Calculated properties

[HSE06 on r2SCAN geometries] amorphous InGaZnO4, O atom (bonded to 3 Ga; 3.17 Å from the defect) at interstitial H (charge -1; as H on metal; nearest metals Zn at 1.7 Å, In at 1.9 Å, Zn at 2.7 Å, In at 2.9 Å and Ga at 3.3 Å) (remark: such values missed their lab check; a learned potential made the glass; usually not the lowest form at this charge; includes a lasting rearrangement of the glass): ¹⁷O quadrupolar coupling constant C_Q = 5.05 MHz